When the gas-phase dissociation AlCl3(NHMe2) → AlCl2(NHMe2) + Cl is calculated with B2GP-PLYP-D3(BJ)//ωB97X-D3(BJ) (remark: not checked against measurements), the ΔE_diss(0 K) is 5.37 eV.

We ran ωB97M-V//ωB97X-D3(BJ) on the gas-phase dissociation Ga(allyl)2 → Ga(allyl) + allyl (remark: not checked against measurements) and found that its ΔE_diss(0 K) is 0.55 eV.

We ran PBE0-D3(BJ)//ωB97X-D3(BJ) on the gas-phase dissociation TiCp2Cl2 → TiCpCl2 + Cp (remark: not checked against measurements) and found that its ΔE_diss(0 K) is 2.24 eV.

When gas-phase RhH2Cl fragmenting into RhHCl and atomic hydrogen is calculated with ωB97M-V//ωB97X-D3(BJ) (remark: not checked against measurements; a species has a lower, rearranged form), the ΔE_diss(0 K) is 2.65 eV.

We ran ωB97M-V//ωB97X-D3(BJ) on the gas-phase dissociation BMe2(CH2tBu) → BMe(CH2tBu) + CH3 (remark: not checked against measurements) and found that its ΔE_diss(0 K) is 4.38 eV.

We ran PBE0-D3(BJ)//ωB97X-D3(BJ) on gas-phase AsClBr fragmenting into AsBr and atomic chlorine (remark: not checked against measurements) and found that its ΔE_diss(0 K) is 3.18 eV.

When the gas-phase dissociation GaMe3(C2H4) → GaMe3 + C2H4 is calculated with r²SCAN-D4//ωB97X-D3(BJ) (remark: not checked against measurements), the ΔE_diss(0 K) is 0.25 eV.

When the gas-phase dissociation SbPhCl2 → SbCl2 + Ph is calculated with ωB97M-V//ωB97X-D3(BJ) (remark: not checked against measurements), the ΔE_diss(0 K) is 2.92 eV.

We ran CCSD(T)//ωB97X-D3(BJ) on gas-phase SiCl3(SH) fragmenting into SiCl2(SH) and atomic chlorine (remark: not checked against measurements) and found that its ΔE_diss(0 K) is 4.64 eV.

When the gas-phase dissociation RhOCl2 → RhCl2 + O is calculated with ωB97M-V//ωB97X-D3(BJ) (remark: not checked against measurements; unsure, as CCSD(T) disagrees), the ΔE_diss(0 K) is 3.12 eV.

When the removal of one fluorine atom from a free CH2=CF molecule to leave CH2C (parent molecule: 1-fluorovinyl radical) is calculated with B2GP-PLYP-D3(BJ)//ωB97X-D3(BJ) (remark: not checked against measurements), the ΔE_diss(0 K) is 3.90 eV.

When the gas-phase dissociation Ti(NH2)(NMe2)2 → Ti(NMe2)2 + NH2 is calculated with r²SCAN-D4//ωB97X-D3(BJ) (remark: not checked against measurements), the ΔE_diss(0 K) is 3.97 eV.

When the gas-phase dissociation Ru(OAc)3 → Ru(OAc)2 + OAc is calculated with PBE0-D3(BJ)//ωB97X-D3(BJ) (remark: not checked against measurements), the ΔE_diss(0 K) is 3.15 eV.

When gas-phase SnH(NH2)3 fragmenting into Sn(NH2)3 and atomic hydrogen is calculated with ωB97M-V//ωB97X-D3(BJ) (remark: not checked against measurements), the ΔE_diss(0 K) is 2.99 eV.

We ran r²SCAN-D4//ωB97X-D3(BJ) on gas-phase TaH2Cl2 fragmenting into TaH2Cl and atomic chlorine (remark: not checked against measurements) and found that its ΔE_diss(0 K) is 5.08 eV.

When the gas-phase dissociation GaH(OEt) → Ga(OEt) + H is calculated with PBE0-D3(BJ)//ωB97X-D3(BJ) (remark: not checked against measurements), the ΔE_diss(0 K) is 1.05 eV.

We ran ωB97M-V//ωB97X-D3(BJ) on the gas-phase dissociation InCl2(NEt2) → InCl2 + NEt2 (remark: not checked against measurements) and found that its ΔE_diss(0 K) is 2.38 eV.

When the reaction BaH(g) → Ba(g) + H(g) is calculated with CCSD(T)//ωB97X-D3(BJ) (remark: not checked against measurements), the ΔE_diss(0 K) is 1.96 eV.

We ran PBE0-D3(BJ)//ωB97X-D3(BJ) on the gas-phase dissociation TaCl(NH2) → TaCl + NH2 (remark: not checked against measurements; a ground state's spin is unsure) and found that its ΔE_diss(0 K) is 4.65 eV.

We ran ωB97M-V//ωB97X-D3(BJ) on the gas-phase dissociation Ni(OMe)2 → Ni(OMe) + OCH3 (remark: not checked against measurements; unsure, as CCSD(T) disagrees) and found that its ΔE_diss(0 K) is 3.57 eV.

We ran r²SCAN-D4//ωB97X-D3(BJ) on the gas-phase dissociation Hf(OEt)2 → Hf(OEt) + OEt (remark: not checked against measurements; a structure keeps a stray imaginary mode) and found that its ΔE_diss(0 K) is 4.84 eV.

When gas-phase SiH3(SH) fragmenting into SiH2(SH) and atomic hydrogen is calculated with ωB97M-V//ωB97X-D3(BJ) (remark: not checked against measurements), the ΔE_diss(0 K) is 3.83 eV.

When the gas-phase dissociation ZnMe(nPr) → Zn(nPr) + CH3 is calculated with B2GP-PLYP-D3(BJ)//ωB97X-D3(BJ) (remark: not checked against measurements), the ΔE_diss(0 K) is 2.99 eV.

When gas-phase GeH2(CO) fragmenting into GeH(CO) and atomic hydrogen is calculated with CCSD(T)//ωB97X-D3(BJ) (remark: not checked against measurements), the ΔE_diss(0 K) is 2.79 eV.

When bond scission in a free IrF(CO) molecule to form IrF and CO is calculated with r²SCAN-D4//ωB97X-D3(BJ) (remark: not checked against measurements; includes a large, rough spin-orbit shift), the ΔE_diss(0 K) is 3.15 eV.

When the gas-phase dissociation Si(NMe2)3(OEt) → Si(NMe2)2(OEt) + NMe2 is calculated with PBE0-D3(BJ)//ωB97X-D3(BJ) (remark: not checked against measurements), the ΔE_diss(0 K) is 4.05 eV.

When the gas-phase dissociation SnEt2Cl2 → SnEtCl2 + C2H5 is calculated with r²SCAN-D4//ωB97X-D3(BJ) (remark: not checked against measurements), the ΔE_diss(0 K) is 2.35 eV.

We ran r²SCAN-D4//ωB97X-D3(BJ) on the gas-phase dissociation BH2(OSiMe3) → BH2 + OSiMe3 (remark: not checked against measurements) and found that its ΔE_diss(0 K) is 6.23 eV.

When the gas-phase dissociation InH2(iPr) → InH2 + iPr is calculated with ωB97M-V//ωB97X-D3(BJ) (remark: not checked against measurements), the ΔE_diss(0 K) is 2.30 eV.

We ran PBE0-D3(BJ)//ωB97X-D3(BJ) on bond scission in a free Ir(CO)(N2) molecule to form Ir(N2) and CO (remark: not checked against measurements) and found that its ΔE_diss(0 K) is 3.00 eV.

When bond scission in a free RhBr(CO)3 molecule to form RhBr(CO)2 and CO is calculated with r²SCAN-D4//ωB97X-D3(BJ) (remark: not checked against measurements), the ΔE_diss(0 K) is 1.47 eV.

We ran PBE0-D3(BJ)//ωB97X-D3(BJ) on the gas-phase dissociation Zr(NCO)(OMe)3 → Zr(OMe)3 + NCO (remark: not checked against measurements) and found that its ΔE_diss(0 K) is 5.18 eV.